Computed values

Crystal & Symmetry & System & Theory & ¹³C Fermi contact term a [MHz] & b(¹³C) (where A∥ = a + 2b) [MHz] & Spin density integrated over the atom's Voronoi cell [electrons] \\
\hline
4H-SiC & P63mc & As on Si's site next to interstitial C, 4H polytype, charge 0, spin 1/2, on the hexagonal site of Si, about Cs symmetry, nucleus: C with 4 Si at 1.85 to 1.91 Å, 2.64 Å from the atom with the most spin, mean of 2 alike & PBEsol on HSE06 geometries & 24.3 & 2.89 & 0.028 \\